Computed values

With rVV10, we obtain for a sheet of ZrTi2SnSe8 in C2/m (1 layer) a formation energy of -0.79 eV per atom.